DFT results

[HSE] tetragonal ScCuS2 (P-4m2), constrained to the CuInS2 lattice: photon energy at which the absorption coefficient reaches 10 μm⁻¹ = 3.250 eV, reflectance at 589 nm = 20.41 %, refractive index n (λ = 589 nm) = 2.648, k (589 nm) = 0.000, refractive index n (λ = 193 nm) = 2.085, k (193 nm) = 1.190